Calculated properties

formula & symmetry & system & theory & remark & surface energy [J m-2] \\
\hline
Hf$_8$Sn (100) & I4/mmm & slab thickness = 4.7 Å & PBEsol & - & 2.09 \\
TaAu (110) & P4/mmm & slab thickness = 12.2 Å & HSE12s & doubtful: it includes the strain energy of another functional's geometry & 2.13 \\
SrAuP (100) & Immm & slab thickness = 4.3 Å & HSE06 & doubtful: it includes the strain energy of another functional's geometry & 0.80 \\
Rb$_2$ReCl$_6$ (111) & Fm-3m & slab thickness = 17.2 Å & HSEsol & not the ground state; doubtful: it includes the strain energy of another functional's geometry & 0.07 \\
Sr2MgBi2 & Cmc21 & (110) surface, 4.7 Å film & r2SCAN+D3(BJ)-ATM & - & 0.69 \\
Ba2SnBi2 & Immm & (001) surface, 10.2 Å film & mBEEF & doubtful: it includes the strain energy of another functional's geometry & 0.64 \\
MoRuNi (010) & P2$_1$/m & slab thickness = 8.4 Å & HSE06 & doubtful: it includes the strain energy of another functional's geometry & 2.69 \\
Co$_5$NiAl$_6$ (100) & P2/m & slab thickness = 12.0 Å & MEAM (force field) & - & 1.64 \\
Li2O & P42/mnm & (001) surface, 13.8 Å film & HSE06 & - & 1.24 \\
InSnSb & P63mc & (11-20) surface, 8.5 Å film & HSE06 & doubtful: it includes the strain energy of another functional's geometry & 0.38 \\
LiRuO$_3$ (100) & Pnma & slab thickness = 10.3 Å & r2SCAN+D3(BJ)-ATM & - & 1.25 \\
Y$_2$Rh$_2$Zn (100) & C2/c & slab thickness = 9.5 Å & vdW-DF3-opt2 & doubtful: it includes the strain energy of another functional's geometry & 1.51 \\
PbS (11-20) & P6$_3$/mmc & slab thickness = 8.1 Å & PBEsol & - & 0.36 \\
Ba$_6$O$_5$F (010) & C2/m & slab thickness = 11.6 Å & HISS & doubtful: it includes the strain energy of another functional's geometry & 0.81 \\
ordered CdS$_{0.5}$Te$_{0.5}$ (100) & Pmn2$_1$ & slab thickness = 6.5 Å & Stillinger-Weber (force field) & - & 0.70 \\
Ti$_2$GaC MAX phase (10-10) & - & slab thickness = 10.5 Å & PBEsol & - & 2.83 \\